First-principles data

According to LAK on r2SCAN geometries, an O atom (bonded to 4 Zn; 3.41 Å from the defect) at an O vacancy (charge 0; the missing O was bonded to 2 In and 1 Zn; nearest metals In at 1.7 Å, In at 2.2 Å, Zn at 2.4 Å, In at 3.0 Å and In at 3.1 Å) in amorphous In-Ga-Zn oxide (In:Ga:Zn = 2:1:3) (remark: such values missed their lab check; a learned potential made the glass) has a quadrupole coupling C_Q of ¹⁷O of -2.05 MHz.